crystal  space group  functional  result
MnIr2Al4  R-3m  r²SCAN  bulk modulus 168 GPa
Pb4SSe2Te  R3m  PET-MAD-S 1.6 (machine-learned potential)  Voigt–Reuss–Hill shear modulus 22.98 GPa; isotropic Young's modulus in the Voigt–Reuss–Hill (VRH) scheme 59.27 GPa; elastic tensor component C11 76.04 GPa; elastic tensor component C12 26.72 GPa; elastic tensor component C13 37.96 GPa; elastic tensor component C33 64.97 GPa